DFT results

- NH-terminated TiN(111) (a full NH monolayer on the sites of the next N layer), MoOCl4 adsorbed, 0.93 nm² cell: r²SCAN+rVV10 (remark: crowded by its periodic images; the adsorbed molecule is an ion) change in the cell's dipole moment on adsorption (positive if its positive end points outward) -1.54 e Å, work function change upon adsorption 3.00 eV, ΔZPE for adsorption 0.00 eV, adsorption entropy from harmonic vibrational frequencies at 250 °C and 1 bar -168 J/(mol K)
- pristine Ru(0001), tris(acetylacetonato)ruthenium adsorbed on a full inhibitor layer of bis(dimethylamino)dimethylsilane (bound by SiMe2(NMe2)2 → SiC6H17N2* + ½ H2; 1.9 per nm²), less one molecule per cell,, 1.57 nm² cell, gas at 10 Pa: transition-state theory on optB88-vdW//r²SCAN+rVV10 (remark: not checked against measurements; it binds more strongly between the inhibitors; rates may be too high at low temperature; with estimated vibrations) log10 θeq of the intact molecule at 250 °C, neglecting reactions -1.6
- pristine Cu(111), reaction Ru(tmm)(CO)3 → Ru(tmm)(CO)2* + CO* (Ru(tmm)(CO)3 = tricarbonyl(trimethylenemethane)ruthenium) at a full inhibitor layer of HCOOH (bound by HCOOH → CHO2* + ½ H2; 6.7 per nm²), less one molecule per cell,, 1.48 nm² cell, gas at 10 Pa: transition-state theory on r²SCAN+rVV10 (remark: not checked against measurements; from a constrained structure, not a true saddle; the inhibitors move aside, over an unknown barrier; the top may be a constrained point on the way into the layer; with estimated vibrations) log10 of the frequency factor for reaction of the adsorbed molecule in s⁻¹ at 250 °C 12.6, log10[k(250 °C)/s⁻¹] for the adsorbed precursor state reacting -0.8
- dried amorphous SiO2, with strained, exposed Si and 1.4 free OH per nm², reaction Ru(EtCp)2 → RuC14H17* + H* (Ru(EtCp)2 = bis(ethylcyclopentadienyl)ruthenium) at a full inhibitor layer of (dimethylamino)trimethylsilane (bound by SiMe3(NMe2) → SiC3H9* + C2H6N*; 0.7 per nm²), 1.45 nm² cell: r²SCAN+rVV10 (remark: not checked against measurements; one patch of a glass that a learned potential made; the slab has a lower form) reaction energy with the products still adsorbed, referenced to the separated reactants -0.23 eV
- amorphous HfO2 with 6.7 F per nm², tricarbonyl(trimethylenemethane)ruthenium adsorbed on a full inhibitor layer of butanethiol (bound by BuSH + F* → C4H9S* + HF; 4.2 per nm²), less one molecule per cell,, 1.19 nm² cell: transition-state theory on ωB97M-V//r²SCAN+rVV10 (remark: not checked against measurements; one patch of a glass that a learned potential made; the slab has a lower form; with estimated vibrations) Arrhenius E_des for intact molecular desorption at 250 °C 0.74 eV, log10 of the rate constant for non-dissociative desorption in s⁻¹ at 150 °C 8.7, log10 of the rate constant for non-dissociative desorption in s⁻¹ at 250 °C 10.4, log10 of the rate constant for non-dissociative desorption in s⁻¹ at 350 °C 11.5
- pristine W(110), reaction C9H13O3Si* + H2 → SiPh(OMe)3 + H* at a full inhibitor layer of trimethoxy(phenyl)silane (bound by SiPh(OMe)3 → SiC9H13O3* + ½ H2; 1.3 per nm²), 1.48 nm² cell, gas at 10 Pa: transition-state theory on optB88-vdW//r²SCAN+rVV10 (remark: r2SCAN+rVV10 missed its lab check on layers' densities and losses; some of the layer's molecules broke further as it was packed; the loss may only thin the layer) log10 of the site-normalised net rate (s⁻¹) at 150 °C, parallel reactions not considered -17.5, log10 of the site-normalised net rate (s⁻¹) at 250 °C, parallel reactions not considered -10.1, log10 of the site-normalised net rate (s⁻¹) at 350 °C, parallel reactions not considered -6.5, log10 of the site-normalised net rate (s⁻¹) at 450 °C, parallel reactions not considered -4.0